Computed values

When Pb substituting for In in cubic indium arsenide (F-43m) is calculated with DD-RSH-CAM (remark: this method missed its lab check), the highest stable charge is 1 e and the lowest stable charge is 0.00 e.
When a C atom (bonded to H, O and 2 C; one of 4 alike) of intact adsorbed Ti(OiPr)4 on (0001) face of beta-Si3N4 bearing 6.0 NH2 and 6.0 NH species per square nanometre (0.67 nm⁻² coverage) is calculated with r2SCAN ΔSCF on r2SCAN+rVV10 geometries (remark: its lab check passed, but had no case like this), the core-level C 1s binding energy (from the vacuum level of the adsorbate-free surface, calibrated to one measured line) is 290.42 eV.